Within harmonic transition-state theory on r2SCAN+rVV10//rev-vdW-DF2, the reaction IrCp(CO)2* → Ir(cyclo[CCHCHCHCH])(CO)2* + H* on Ir(100) (remark: the same calculation in rev-vdW-DF2 missed its lab check on barriers; an adsorbate's ring lies on the surface, and has nearly left its metal; it probably has a faster way to split) is found to have a base-10 logarithm of the forward reaction rate constant in s⁻¹ at 200 °C of 7.7, a base-10 logarithm of the forward reaction rate constant in s⁻¹ at 300 °C of 8.6, a base-10 logarithm of the forward reaction rate constant in s⁻¹ at 400 °C of 9.3 and a log10 of the reverse rate coefficient in s⁻¹ per surface site at 300 °C, for unit coverages of the reacting species of 0.7.
the reaction Rh(EtCp)(cod)* → Rh(cyclo[C(CHCH3)CHCHCHCH])(cod)* + H* on Rh(211) precovered with 7.3 CO per nm² (1.78 nm² cell, cod: 1,5-cyclooctadiene) was studied in harmonic transition-state theory on rev-vdW-DF2 (remark: this method missed its lab check on clean surfaces' barriers; the barrier may be too high, as the path starts above the reactants' lowest state; may be too fast, as any rise to the separated fragments isn't counted), where its base-10 logarithm of the forward reaction rate constant in s⁻¹ at 200 °C equals 1.2, its base-10 logarithm of the forward reaction rate constant in s⁻¹ at 300 °C equals 3.1, its base-10 logarithm of the forward reaction rate constant in s⁻¹ at 400 °C equals 4.4 and its log₁₀ of the reaction probability per gas-surface collision at 300 °C, without blocking by the layer equals -0.1.
the reaction Ni(CH2CHCH2)2* + H* → Ni(CH2CHCH2)* + CH3CHCH2* on Ni/Si-terminated NiSi(111) precovered with 2.6 H per nm² (1.16 nm² cell) was studied in harmonic transition-state theory on r2SCAN+rVV10//rev-vdW-DF2 (remark: the same calculation in rev-vdW-DF2 missed its lab check on clean surfaces' barriers; the layer rearranges into a higher form than its reference, and a lower one may exist; may be too fast, as any rise to the separated fragments isn't counted), where its log₁₀(k1/s⁻¹), forward step, per site with θ = 1 for each adsorbed reactant, T = 200 °C equals 6.7, its log₁₀(k1/s⁻¹), forward step, per site with θ = 1 for each adsorbed reactant, T = 300 °C equals 7.9 and its log₁₀(k1/s⁻¹), forward step, per site with θ = 1 for each adsorbed reactant, T = 400 °C equals 8.8.
the (CH₃)₂NNH₂* → N(CH₃)₂* + NH₂* step on p-cymene-precovered Ru(0001) (0.6 cymene nm⁻²) (1.59 nm² cell, cymene: p-cymene) was studied in harmonic transition-state theory on rev-vdW-DF2 (remark: this method missed its lab check on clean surfaces' barriers; may be too fast, as any rise to the separated fragments isn't counted), where its base-10 logarithm of the forward reaction rate constant in s⁻¹ at 200 °C equals 10.3, its base-10 logarithm of the forward reaction rate constant in s⁻¹ at 300 °C equals 10.9 and its base-10 logarithm of the forward reaction rate constant in s⁻¹ at 400 °C equals 11.2.